low quartz (silicon dioxide), Zr-O pair (Zr_Si–O_i), net spin 1 μB at charge +1 and 0 μB at charge 0
functional: DD-r2SCAN
remark: it has rearranged away from the named sites; one vibration describes it poorly; such values missed their lab check
Huang Rhys factor (charge +1, from the geometry of charge 0): 74
effective phonon energy (charge +1, along the +1/0 configuration coordinate): 25 meV
Huang Rhys factor (charge 0, from the geometry of charge +1): 110
effective phonon energy (charge 0, along the +1/0 configuration coordinate): 27 meV
emission width at 0 K (electron capture at charge +1): 0.51 eV
emission width at 0 K (hole capture at charge 0): 0.55 eV